[DFT-r2SCAN] NaMgAs [P4/nmm, #129], at T = 300 K: cubic anharmonicity of the forces at classical thermal amplitudes as a percentage of the harmonic term = 19, percent of heat-carrying phonon scattering due to four-phonon processes = 21, off-diagonal contribution to lattice thermal conductivity in percent = 6
[DFT-r2SCAN] ZnCr5S8 [I-4m2, #119] (remark: may be too low, without LO-TO splitting): maximum phonon frequency = 383 cm⁻¹